Calculations on Al(CH3)2Cl* → Al(CH3)2* + Cl* on Al-terminated θ-CuAl2(001) with 10.9 N/nm² preadsorbed (1.46 nm² cell) with r2SCAN+rVV10//rev-vdW-DF2 (remark: the same calculation in rev-vdW-DF2 missed its lab check on clean surfaces' barriers; the surface itself rearranges; may include a further rebuilding of the surface) yield an activation energy from the adsorbed reactant of 0.99 eV and a reverse reaction barrier with respect to separately adsorbed products of 0.18 eV. Calculations on the aqueous oxidation of the Si-H bond of Si(AsH2)(SiH3)(OH)-H (a cluster model of silicon with arsenic) by peracetic acid (3 further explicit waters, etchant at 1 mol/L, one-step oxidation) with ωB97M-V/SMD//B3LYP-D4 (remark: this method missed its lab check) yield a ΔG_RC relative to isolated reactants (T = 25 °C) of 17.1 kJ/mol, a Gibbs energy of the transition state relative to the separated reactants (Si-O forms, H-O forms, Si-H breaks, O-O breaks and H transfer, 25 °C) of 116.1 kJ/mol and a ΔG(separated reactants → product complex) at 25 °C of -428.7 kJ/mol. Calculations on a shorted capacitor of wurtzite AlN (0001) between Pd(111) electrodes (8 cation planes thick, fcc Pd strained to fit the film, abrupt single-domain model) with PBEsol in Quantum ESPRESSO on r2SCAN+rVV10 geometries (remark: the same calculation in HSE06 missed its lab check) yield a Φ_n (P pointing away from the interface) of 3.08 eV, an electron barrier height for polarization directed toward the interface of 2.73 eV, a Schottky barrier for holes Φ_Bp (P away from the contact) of 1.11 eV and a hole Schottky barrier height with polarization pointing toward the interface of 1.47 eV. With r2SCAN-D4//ωB97X-D3(BJ), we obtain for the gas-phase dissociative ionization e⁻ + PH2Cl → PH2 + Cl⁺ + 2 e⁻ (remark: not checked against measurements) a thermochemical threshold E_th(0 K) of 16.28 eV. Calculations on ZrO2 in the tetragonal P42/nmc structure with La replacing 6.25% of the cations, charge-balanced by vacancies on 1.56% of the O sites (clamped to the polar phase's (111) plane at -1% biaxial strain, in its own lowest orientation, one quasi-random Zr30La2O63 cell) with r2SCAN+rVV10 yield an effective coordination number of La of 7.1, a mean bond length at La sites of 2.417 Å, an effective coordination number of Zr of 6.5, a mean bond length at Zr sites of 2.150 Å, an effective coordination number of O of 3.3 and a mean bond length at O sites of 2.158 Å. Calculations on (cyclopentadienyl)tris(dimethylamido)hafnium adsorbed on a full inhibitor layer of bis(dimethylamino)dimethylsilane (bound by SiMe2(NMe2)2 + H* → SiC4H12N* + C2H7N; 1.7 per nm²) on a-HfO2 (6.7 OH/nm²) (1.19 nm² cell) with transition-state theory on HSE06-D3(BJ)//r2SCAN+rVV10 (remark: not checked against measurements; one patch of a glass that a learned potential made; with estimated vibrations) yield a k_B T² d ln k_des/dT for molecular desorption at 250 °C of 0.78 eV, a log10 of the rate coefficient for molecular desorption in s⁻¹ at 150 °C of 9.8, a log10 of the rate coefficient for molecular desorption in s⁻¹ at 250 °C of 11.6 and a log10 of the rate coefficient for molecular desorption in s⁻¹ at 350 °C of 12.8. With scalar-relativistic PBE0, we obtain for an isolated pair of neutral Rh and I atoms (lowest electronic state found, spin-unrestricted) (remark: unlike r2SCAN's) a twice the total spin projection (2S_z) at 0.5 Å of 2. Calculations on a Zn atom (bonded to 4 O; 3.05 Å from the defect) at interstitial H (charge -1; as H on metal; nearest metals Zn at 1.8 Å, In at 1.8 Å, Ga at 2.6 Å, Zn at 2.9 Å and Zn at 3.0 Å) in amorphous oxide with a metal composition of In:Ga:Zn = 1:3:2 with LAK on r2SCAN geometries (remark: such values missed their lab check; a learned potential made the glass; usually not the lowest form at this charge) yield a QCC C_Q for Zn-67 of 31.7 MHz. Calculations on the reaction Co(CH3CH(CH2)CH3)Cl* → Co(CH3C(CH2)CH3)Cl* + H* on Al/Co-terminated CoAl(110) with rev-vdW-DF2 (remark: the barrier may be too low, as DFT didn't follow the whole path; the saddle is mainly another motion than the bond's breaking) yield a C–H distance in the transition state, breaking bond of 1.29 Å, an imaginary frequency of the transition state (magnitude, rigid slab) of 52 cm-1, a net adsorbate charge at the transition state from Bader analysis of -0.91 e and a zero-point energy contribution to the forward activation barrier of -0.01 eV. With LAK ΔSCF on r2SCAN geometries, we obtain for an O atom (neighbours Ga at 1.85 Å (which has 4 O), Ga at 1.87 Å (4 O), Ga at 1.91 Å (4 O); 2.35 Å from the defect) at an O vacancy (charge +2; the missing O was bonded to 4 Ga; nearest metals Ga at 2.1 Å, Ga at 2.1 Å, Ga at 2.1 Å, Ga at 2.2 Å and Ga at 3.3 Å) in amorphous In-Ga-O with In:Ga = 1:2 (remark: not checked against measurements; a learned potential made the glass; without the cell's charged background, about 0.2 eV higher per unit of positive charge) an oxygen 1s core-level binding energy minus its mean value in the film without defects of 1.14 eV. With PBEsol + Boltzmann transport, we obtain for Al3 Ru2 (No. 139) (remark: the same calculation in r2SCAN missed its lab check) an EMFP at 295 K, ∥ a (ρλ product / phonon-limited resistivity) of 20.8 nm, an electron mean free path in the c direction at 295 K, as the ρλ product over the electron-phonon resistivity of 14.0 nm, a λ_e along a (current-weighted, T = 295 K) of 26.1 nm and an electron mean free path along [001], weighted by contribution to the current, at 295 K of 14.3 nm. With HSE06 on r2SCAN geometries, we obtain for an H atom (neighbours Ga at 1.96 Å (which has 4 O); nearest O at 2.62 and 2.63 Å; H at 0.884 Å) at an O vacancy holding two H (charge +1; as H2; the missing O was bonded to 3 Ga; nearest metals Ga at 2.2 Å, Ga at 2.2 Å, Ga at 2.5 Å, In at 3.5 Å and Ga at 3.7 Å) in amorphous In-Ga oxide (In:Ga = 1:5) (remark: a learned potential made the glass; it may ionize in a larger cell; this form is never the stable one in HSE06) a N_s↑ − N_s↓ in the atom's PAW sphere of 0.042 electrons. With LAK on r2SCAN geometries, we obtain for a Ga atom (bonded to 4 O; 3.74 Å from the defect) at an O vacancy holding one H (charge -1; as H on metal; the missing O was bonded to 2 In and 1 Ga; nearest metals Ga at 1.8 Å, In at 2.2 Å, In at 2.2 Å, Ga at 3.4 Å and In at 3.5 Å) in amorphous oxide with a metal composition of In:Ga:Zn = 2:3:1 (remark: such values missed their lab check; a learned potential made the glass; it may ionize in a larger cell; metals trap two of the electrons, and in HSE06 such forms are almost never as stable as charge +1; includes a lasting rearrangement of the glass; the sign means little, as η is near 1) a gallium-71 quadrupolar coupling C_Q of 8.9 MHz. Calculations on O-site N with added H close to the a-HfO2/a-InGaZn4O7 interface (2.7 Å into the amorphous InGaZn4O7 from interface 1) with HISS (remark: one site in one model; the passivant doesn't stay bonded at the defect; not checked against measurements) yield an energy released on binding a free H atom, with the defect in charge state +1 both before and after of 3.90 eV. With PBEsol + Boltzmann transport with a constant relaxation time, we obtain for As2 Cu1 Lu1 (No. 129) (r2SCAN structure) (remark: the same calculation in r2SCAN missed its lab check on Hall coefficients for a constant mean free path; the mean Hall coefficient's sign depends on the scattering that is assumed; so anisotropic that a polycrystal's value can lie far from the mean) an ordinary Hall coefficient for B ∥ a and ω_cτ ≪ 1 at 295 K (R_H < 0 for electrons) of -11.4 ×10⁻¹⁰ m³/C, a weak-field ordinary Hall constant at 295 K for a c-axis field (positive if hole-like) of 0.055 ×10⁻¹⁰ m³/C and a direction-averaged ordinary low-field Hall coefficient R_H at 295 K (negative for electrons) of -7.57 ×10⁻¹⁰ m³/C. With ωB97M-V//r2SCAN+rVV10, we obtain for tricarbonyl(trimethylenemethane)ruthenium adsorbed on a full inhibitor layer of trimethoxy(propyl)silane (bound by Si(nPr)(OMe)3 + H* → SiC5H13O2* + CH4O; 2.8 per nm²), less one molecule per cell, on a-SiO2 (4.1 OH/nm²) (1.45 nm² cell) (remark: not checked against measurements; one patch of a glass that a learned potential made; the slab has a lower form) an energy of molecular adsorption, with negative values meaning bound of -0.88 eV. Calculations on a Hf atom (in C13H17HfO; bonded to O and 10 C, and to Si of the surface) of the adsorbed product of the step Si-H* + Hf(MeCp)2Me(OMe) → Si-Hf(MeCp)2(OMe)* + CH4 on Si(100)-(2×1) with the dangling bond of every dimer atom saturated by one H (coverage 0.85 per nm²) with r2SCAN on r2SCAN+rVV10 geometries (remark: the product may have lower forms) yield a Bader charge on Hf in the ground state of 2.08 e, a QTAIM charge of Hf in the presence of the core hole, including the hole's charge of 1.87 e and an adsorbate Bader electron gain in the core-hole state (overstates charge transfer) of 0.46. Calculations on interstitial O in a stack of monoclinic HfO2(010) between W(110) electrodes (1.6 Å from the electrode's outer plane at interface 2, 9.4×10¹³ per cm²) with PBEsol (remark: one site in one model; only its sign was checked against measurements) yield a change in electron barrier height, ΔΦ_B,n (positive = higher EWF) of 0.05 eV. Calculations on grain-boundary Ru in fcc Cu, S11 (113)[1-10] symmetric tilt boundary (one solute atom per 0.85 nm²) with PBEsol (remark: only its sign in r2SCAN was checked against measurements) yield a free-surface minus interface segregation energy per solute atom (Rice-Wang, negative = embrittling), with the solute at its as-cleaved surface site of 0.96 eV. Calculations on wurtzite GaN with Nd on 4.17% of the cation sites (stress-free, one quasi-random Ga46Nd2N48 cell, uniform polarization reversal through the layered hexagonal structure) with r2SCAN+rVV10 (remark: this method missed its lab check; real films switch at far lower fields) yield a forward intrinsic coercive field (maximum-slope estimate from the switching path) of 38.9 MV/cm and an E_c (intrinsic, max. path slope, backward) of 38.9 MV/cm. Calculations on a Ga atom (bonded to 4 O; 3.44 Å from the defect) at interstitial H (charge -1; as H on metal; nearest metals Ga at 1.6 Å, Zn at 3.0 Å, In at 3.0 Å, Zn at 3.1 Å and Ga at 3.2 Å) in a-InGaZnO4 obtained at a quenching rate of 270 K ps⁻¹ with r²SCAN (remark: such values missed their lab check; a learned potential made the glass; usually not the lowest form at this charge; includes a lasting rearrangement of the glass) yield a gallium-71 quadrupolar coupling C_Q of 17.9 MHz and an electric-field-gradient (EFG) asymmetry η of 0.34. Calculations on H2O on bare CoSi2(111) terminated by a Si-Co-Si trilayer (coverage 0.91 per nm², intact) with r2SCAN+rVV10 (remark: not checked against measurements) yield an adsorption energy (negative if bound) of -0.53 eV. Calculations on MoO2Cl2 adsorbed on a full inhibitor layer of pivalic acid (bound by tBuCOOH + OH* → C5H9O2* + H2O; 3.6 per nm²), less one molecule per cell, on a-Al2O3 (7.2 OH/nm²) (1.11 nm² cell, gas at 10 Pa) with transition-state theory on r2SCAN+rVV10 (remark: not checked against measurements; one patch of a glass that a learned potential made; the slab has a lower form; with estimated vibrations) yield a log10 of the equilibrium site occupancy (fraction of sites) by the intact molecule at 400 °C, neglecting reactions of -5.3. With CCSD(T)//ωB97X-D3(BJ), we obtain for gaseous GeH3Et (name: ethylgermane) (remark: not checked against measurements) a vertical ionization energy of 10.64 eV and an adiabatic ionisation potential (AIP) of 9.54 eV.